DFT results

WAu3 (Pmmn), [010] axis strained uniaxially by +1.5% by HSE12 => D(E) averaged from about 0.2 eV below to about 0.2 eV above EF 0.689 states/eV per atom
MgYAu2 (P4/mmm) by HSE06 => D(E) averaged from about 0.2 eV below to about 0.2 eV above EF 0.436 states/eV per atom, average band velocity magnitude at EF 7.135 10⁵ m/s, shear modulus (VRH average) 30.90 GPa, Young's modulus (Voigt–Reuss–Hill average) 82.03 GPa, E − E(P63/mmc) 73.23 meV per atom, Hill-averaged Poisson ratio 0.328
MgTaCoAu (P4mm) by SCAN+rVV10 => D(E) averaged from about 0.2 eV below to about 0.2 eV above EF 0.739 states/eV per atom, average band velocity magnitude at EF 3.451 10⁵ m/s
CrMo2C2 (R-3m), using the VMo2C2 cell parameters by PBEsol => D(E) averaged from about 0.2 eV below to about 0.2 eV above EF 0.844 states/eV per atom, spin polarisation in the vicinity of the Fermi level 37.52 %, highest spin moment of any atom 1.150 Bohr magnetons
Co3CuAg4 (P4/mmm) by mBEEF => D(E) averaged from about 0.2 eV below to about 0.2 eV above EF 0.382 states/eV per atom, spin polarisation in the vicinity of the Fermi level -39.61 %, highest spin moment of any atom 2.017 Bohr magnetons
Nb2NiPt (P2/m), ε_biax = +1.5% in the (001) plane by r²SCAN => D(E) averaged from about 0.2 eV below to about 0.2 eV above EF 0.950 states/eV per atom, energy difference ΔE with respect to the unstrained lattice 7.409 meV per atom, mean biaxial stress (tension positive) 5.241 GPa
YAl2 (Fd-3m) by AM05 => D(E) averaged from about 0.2 eV below to about 0.2 eV above EF 0.641 states/eV per atom
NbTa2Fe3 (P4/mmm) by mBEEF => D(E) averaged from about 0.2 eV below to about 0.2 eV above EF 0.689 states/eV per atom, spin polarisation in the vicinity of the Fermi level 55.42 %, highest spin moment of any atom 1.599 Bohr magnetons
Pt3Si (Pm-3m) by r²SCAN => D(E) averaged from about 0.2 eV below to about 0.2 eV above EF 0.348 states/eV per atom, average band velocity magnitude at EF 3.425 10⁵ m/s, shear modulus (VRH average) 67.75 GPa, Young's modulus (Voigt–Reuss–Hill average) 186.6 GPa, stiffness matrix element C11 331.5 GPa, stiffness matrix element C12 214.1 GPa
NbRh4Al5 (P4/mmm) by r²SCAN => D(E) averaged from about 0.2 eV below to about 0.2 eV above EF 0.296 states/eV per atom
RhAl2Cu2 (P4/m), (001) plane strained biaxially by -1.5%, remaining dimensions unchanged by LDA+SOC => D(E) averaged from about 0.2 eV below to about 0.2 eV above EF 0.400 states/eV per atom
Pt5NiSnSi2 (I-4m2), using the Pt5NiGeSi2 cell parameters by PBEsol => D(E) averaged from about 0.2 eV below to about 0.2 eV above EF 0.317 states/eV per atom
TiVN2 (R-3m), [11-20] axis strained uniaxially by -1.2% by r²SCAN => D(E) averaged from about 0.2 eV below to about 0.2 eV above EF 0.526 states/eV per atom, average band velocity magnitude at EF 4.794 10⁵ m/s, energy difference ΔE with respect to the unstrained lattice 2.089 meV per atom, axial stress under uniaxial loading (tensile positive) -5.826 GPa
Ga2NAs (R3m) by LDA => D(E) averaged from about 0.2 eV below to about 0.2 eV above EF 0.125 states/eV per atom
Sc3Mn2PtGe3 (Amm2), opposite spins on successive (010) layers by vdW-DF2 => D(E) averaged from about 0.2 eV below to about 0.2 eV above EF 0.976 states/eV per atom, highest spin moment of any atom 2.752 Bohr magnetons, energy referenced to the solution from a ferromagnetic initial guess 3.45 meV per Mn atom
MgRh5P (P4/mmm) by PBEsol => D(E) averaged from about 0.2 eV below to about 0.2 eV above EF 0.829 states/eV per atom
Nb6FeBi2 (P-62m), (11-20) plane strained biaxially by -4.5%, remaining dimensions unchanged by HSE06 => D(E) averaged from about 0.2 eV below to about 0.2 eV above EF 0.500 states/eV per atom
Zr2Co2Ni (Immm), ε_biax = -0.8% in the (001) plane by r²SCAN => D(E) averaged from about 0.2 eV below to about 0.2 eV above EF 1.099 states/eV per atom, energy difference ΔE with respect to the unstrained lattice 1.156 meV per atom, mean biaxial stress (tension positive) -1.600 GPa
BaCuAg2In (I4mm), [001] axis strained uniaxially by +3% by r²SCAN => D(E) averaged from about 0.2 eV below to about 0.2 eV above EF 0.512 states/eV per atom, energy difference ΔE with respect to the unstrained lattice 2.434 meV per atom, axial stress under uniaxial loading (tensile positive) 0.922 GPa
Cr3Ge (Fm-3m), ε_biax = -1% in the (111) plane by LDA => D(E) averaged from about 0.2 eV below to about 0.2 eV above EF 1.025 states/eV per atom, average band velocity magnitude at EF 2.801 10⁵ m/s, highest spin moment of any atom 0.000 Bohr magnetons, spin polarisation in the vicinity of the Fermi level -48.79 %
TiMoS4 (P-6m2), +2% biaxial strain in the (0001) plane by LDA => D(E) averaged from about 0.2 eV below to about 0.2 eV above EF 0.354 states/eV per atom, energy difference ΔE with respect to the unstrained lattice 9.994 meV per atom, mean biaxial stress (tension positive) 4.756 GPa
ScAuGa (P-6m2) by AM05 => D(E) averaged from about 0.2 eV below to about 0.2 eV above EF 0.642 states/eV per atom, average band velocity magnitude at EF 4.561 10⁵ m/s
CmPt2 (Fd-3m), [111] axis strained uniaxially by +1% by WC => D(E) averaged from about 0.2 eV below to about 0.2 eV above EF 0.507 states/eV per atom, spin polarisation in the vicinity of the Fermi level -5.39 %, highest spin moment of any atom 6.653 Bohr magnetons
Ta5WMn4 (P4/mmm), at 6 GPa by PBEsol => D(E) averaged from about 0.2 eV below to about 0.2 eV above EF 0.509 states/eV per atom
TiSi (Cmmm) by GW (G0W0 from PBE) => D(E) averaged from about 0.2 eV below to about 0.2 eV above EF 0.531 states/eV per atom, average band velocity magnitude at EF 4.638 10⁵ m/s
Rh2NiSe6 (C2/m) by HSE06 => D(E) averaged from about 0.2 eV below to about 0.2 eV above EF 0.211 states/eV per atom
WNb2Ge2Si4 (C2/m), +3% [001] uniaxial strain, lateral dimensions fixed by PBEsol => D(E) averaged from about 0.2 eV below to about 0.2 eV above EF 0.282 states/eV per atom, energy difference ΔE with respect to the unstrained lattice 15.39 meV per atom, axial stress under uniaxial loading (tensile positive) 10.90 GPa
ZnInSbSe (R3m) by PBEsol => D(E) averaged from about 0.2 eV below to about 0.2 eV above EF 0.052 states/eV per atom, shear modulus (VRH average) 19.93 GPa, Young's modulus (Voigt–Reuss–Hill average) 52.41 GPa, stiffness matrix element C11 73.82 GPa, stiffness matrix element C12 33.08 GPa, stiffness matrix element C13 30.46 GPa
MgTi2C (R-3m) by revTPSS => D(E) averaged from about 0.2 eV below to about 0.2 eV above EF 0.565 states/eV per atom, average band velocity magnitude at EF 2.616 10⁵ m/s
Ti2Mn2Co2AlGe (P-4m2), using the Ti2Mn2Ir2AlGe cell parameters by r²SCAN (remark: doubtful) => D(E) averaged from about 0.2 eV below to about 0.2 eV above EF 0.999 states/eV per atom, spin polarisation in the vicinity of the Fermi level -50.69 %, highest spin moment of any atom 3.336 Bohr magnetons
2H-NbS2, [1-100] axis strained uniaxially by +0.75% by rSCAN => D(E) averaged from about 0.2 eV below to about 0.2 eV above EF 0.898 states/eV per atom
Sn2SiGe5C2 (Cm), (001) plane strained biaxially by +2%, remaining dimensions unchanged by LDA => D(E) averaged from about 0.2 eV below to about 0.2 eV above EF 0.075 states/eV per atom